First-principles data

Q: What does r²SCAN give for ZnSc2In (space group Pmmm)?
A: The calculated density is 5.514 g cm⁻³, the avg. NN distance r_NN is 2.937 Å, the unit-cell parameter a is 3.402 Å, the length of lattice vector b is 3.420 Å, the length of lattice vector c is 6.990 Å and the average nearest-neighbor distance at the 12-coordinate Zn site is 3.065 Å.

Q: What does GGA-PBEsol give for Fe2RuIn3 (space group P4/mmm)?
A: The calculated density is 9.797 g cm⁻³, the avg. NN distance r_NN is 2.709 Å, the unit-cell parameter a is 3.256 Å and the average first-shell bond length around the In site is 2.883 Å.

Task: estimate the r²SCAN result for La6As3PSe2 (space group C2).
Answer: calculated density 5.951 g cm⁻³, avg. NN distance r_NN 3.035 Å, unit-cell parameter a 7.521 Å, length of lattice vector b 13.06 Å, length of lattice vector c 7.517 Å and conventional unit-cell parameter β 109.5 °

Q: What does GGA-PBEsol give for PrNiB2 (space group Amm2) (remark: not the ground state)?
A: The calculated density is 6.691 g cm⁻³, the avg. NN distance r_NN is 1.976 Å, the unit-cell parameter a is 3.828 Å, the length of lattice vector b is 4.902 Å, the length of lattice vector c is 5.853 Å and the average first-shell bond length around the B site is 1.619 Å.

Q: What does r²SCAN give for PtRu (space group R-3m)?
A: The calculated density is 17.10 g cm⁻³, the avg. NN distance r_NN is 2.728 Å, the unit-cell parameter a is 2.730 Å, the length of lattice vector c is 13.36 Å and the average nearest-neighbor distance at the 12-coordinate Ru site is 2.729 Å.

Task: estimate the r²SCAN result for B2 CoFe (space group Pm-3m) (+1.2% biaxial strain in the (110) plane).
Answer: calculated density 8.199 g cm⁻³, avg. NN distance r_NN 2.456 Å, shortest Co–neighbor distance in the first coordination shell 2.456 Å, first-shell Co bond distance (max.) 2.487 Å and ε_⊥ (normal to the (110) plane) -0.688 %
When unstrained CoFe (wairauite, Pm-3m) is measured, the density is 8.2 g/cm³.

Q: What does r²SCAN give for NbPd6Sb (space group P4/mmm)?
A: The calculated density is 11.21 g cm⁻³, the avg. NN distance r_NN is 2.769 Å, the unit-cell parameter a is 5.673 Å, the length of lattice vector c is 3.926 Å and the average nearest-neighbor distance at the 12-coordinate Nb site is 2.783 Å.

Q: What does r²SCAN give for LaCu2Ga2 (space group I4/mmm)?
A: The calculated density is 7.317 g cm⁻³, the avg. NN distance r_NN is 2.628 Å, the unit-cell parameter a is 4.342 Å, the length of lattice vector c is 9.760 Å and the average nearest-neighbor distance at the 4-coordinate Cu site is 2.468 Å.